1. HfCl4/TiC(100), clean surface, molecularly adsorbed at 0.82 per nm²: rev-vdW-DF2 shortest bond from adsorbate Hf to surface C 2.11 Å